Calculated properties

[DFT-PBEsol] Ar at the Cu Σ3 (111)[1-10] symmetric tilt GB (fcc), one solute per 0.66 nm² of boundary area (remark: the same calculation in r2SCAN missed its lab check): segregation energy from a substitutional site in bulk Cu (negative if bound) (most stable site) = 0.04 eV